The etch step (*Ge)2(*GeF)GeF + F2(g) → (*Ge)(*GeF)GeF2 + *GeF (F2 breaking the Ge-Ge back bond) on fluorine-passivated Ge(100)-2×1 surface with one fluorine atom on each dimer atom (1.28 nm² supercell) was studied in RPBE//r2SCAN+rVV10 (remark: not checked against measurements), where its E_ads = E(surface + reactant) − E(surface) − E(reactant) equals 0.18 eV and its reaction energy from separated reactants to product equals -4.91 eV. a regular Al-O bond near the interface of amorphous Al2O3 on β-Ga2O3(-201) (1.1 Å into the amorphous Al2O3 from interface 2, total charge 0, reaction: Al-O + H2 → Al-H + H-O) was studied in r2SCAN+rVV10 (remark: one path at one site in one model; not checked against measurements), where its energy of the initial state with respect to the neutral site plus free H2 equals 0.23 eV, its TS energy referenced to the separated reactants, neutral site and gas-phase H2 equals 1.43 eV and its energy of the final state with respect to the neutral site plus free H2 equals 1.40 eV. Within HSE06, polar o-Hf0.5Zr0.5O2 co-doped with cation-site Sc (6.25%) and anion-site Cl (3.12%) (fully relaxed, one Hf15Zr15Sc2O62Cl2 special quasirandom structure (SQS), single-domain, x_1 along the long axis and x_3 along P, with P referenced to fluorite) (remark: not checked against measurements) is found to have a piezoelectric stress coefficient e33 of -1.78 C m⁻², a piezoelectric stress coefficient e31 of -2.27 C m⁻², a piezoelectric stress coefficient e32 of -1.80 C m⁻², a piezoelectric stress coefficient e15 of -0.43 C m⁻² and a piezoelectric stress coefficient e24 of 0.51 C m⁻². Within r2SCAN, an In atom (bonded to 5 O; 3.44 Å from the defect) at an O vacancy holding two H (charge +2; as one H on metal and a hydroxyl; the missing O was bonded to 1 Ga and 3 Zn; nearest metals Ga at 1.6 Å, Zn at 2.1 Å, Zn at 2.1 Å, Zn at 2.6 Å and In at 3.4 Å) in amorphous phase of In-Ga-Zn-O with 1:3:6 cation stoichiometry (remark: such values missed their lab check, which had only other elements; a learned potential made the glass) is found to have a ¹¹⁵In quadrupole coupling C_Q (eQV_zz/h) of 148 MHz and an electric field gradient asymmetry parameter of 0.89. An ordered monolayer of the carboxylic acid C12H22O2 (R-COOH → RCOO* + H*, R = undec-10-enyl, H* on a surface anion) on bare AlN(10-10) (4.32 molecules per nm², 2 per cell) was studied in BEEF-vdW on rev-vdW-DF2 geometries (remark: this kind of calculation missed its lab check; such changes were mostly too negative), where its Φ_coated − Φ_uncoated (step in E_vac at zero band bending) equals -0.59 eV. Cu on Ga's site next to Si on As's site in zinc-blende GaAs in F-43m (charge -1) was studied in r2SCAN (remark: such values missed their lab check; one k-point can split like atoms by about 0.3 eV), where its initial-state As 3d core-level binding-energy shift relative to the perfect crystal (single atom 2.9 Å from the defect center, lower value of the 2 inequivalent sites at that distance) equals -0.54 eV, its initial-state ΔEB(As 3d) w.r.t. perfect crystal (avg. of 2 atoms at r = 2.9 Å from defect center, higher-valued of 2 site types at this r) equals -0.44 eV and its As 3d XPS binding energy shift from the pristine host (initial-state approximation, one atom 4.2 Å away from the defect center) equals -0.30 eV. Within r2SCAN with a full core hole, an O atom (neighbours Zn at 1.92 Å (which has 4 O), Zn at 1.98 Å (4 O), Zn at 2.01 Å (4 O), In at 2.25 Å (5 O)) in amorphous In-Zn-O with In:Zn = 1:5 (sample 1, generated by quenching, no defect introduced, smeared by 1 eV, energy axis anchored to the peak position measured for ZnO) (remark: such values missed their lab check; a learned potential made the glass) is found to have an O K-edge XANES onset energy at σ = 0.25 Mb of 531.81 eV, an O K-edge XAS centroid (528–548 eV) of 538.40 eV, an energy of the 1st of 2 peaks in the oxygen K-edge X-ray absorption spectrum of 534.9 eV and an O K-edge photoabsorption peak location (no. 2 of 2) of 537.1 eV. S_i migration in rutile GeO2 (path: the lowest for long-range travel along one line, charge +2) was studied in HSE06 (remark: not checked against measurements), where its diffusion energy barrier equals 2.39 eV. A C atom (bonded to 2 H and 2 C) of intact adsorbed EtCOOH on structurally distorted (100)-oriented cubic TaN with a bare surface (areal coverage of 0.65 per square nanometer) was studied in r2SCAN ΔSCF on r2SCAN+rVV10 geometries (remark: not checked against measurements; the thin slab distorts; the surface is metastable, as it has a lower form; the slab is probably too thin, so it may be 0.4 eV off; at best metastable, as a reacted form is lower; the hole is probably overscreened in this small cell), where its core-level C 1s binding-energy shift (relative to C bonded to 2 H and 2 C in gaseous EtCOOH, after adding the adsorbate-free surface's work function) equals -2.02 eV and its final-state (screening) part of the C 1s shift (relative to C bonded to 2 H and 2 C in gaseous EtCOOH, after adding the adsorbate-free surface's work function) equals -2.06 eV. Within rev-vdW-DF2, COOH on Ir(111) in the presence of preadsorbed Cp (1.9 × 10¹⁴ cm⁻²) (1.61 nm² surface supercell) (remark: the layer has a lower arrangement that the search missed) is found to have a shortest adsorbate-to-substrate O–Ir bond distance of 2.23 Å, a shortest adsorbate-to-substrate C–Ir bond distance of 1.98 Å, a maximum O-C bond length within the adsorbate of 1.35 Å and an O-H bond length of the adsorbed species of 0.98 Å. An ordered monolayer of the sulfonic acid C4H10O3S (R-SO3H → RSO3* + ½ H2, R = butyl) on bare (111)-oriented gold surface (Γ = 3.92 molecules nm⁻², 2/cell) was studied in optB88-vdW on rev-vdW-DF2 geometries (remark: this kind of calculation missed its lab check; such changes were mostly too negative; noisy by about 0.05 eV; without the herringbone reconstruction), where its work function difference (coated minus uncoated) equals -0.25 eV. Within PBEsol, a cluster of 4 Bi atoms on a MoSe2 monolayer (most favorable adsorption geometry found, cluster unreacted with the surface) (remark: the same calculation in r2SCAN+rVV10 missed its lab check; a cluster changed between flat and heaped in this method; the flat form isn't level) is found to have an island binding energy per atom with respect to well-separated adatoms (> 0 if bound) of 2.14 eV, a dissociation energy for loss of one atom as an isolated adatom of 3.53 eV, a binding energy per atom relative to free atoms (positive = bound) of 2.50 eV and a dissociation energy into adsorbed 2-atom and 2-atom clusters of 3.32 eV.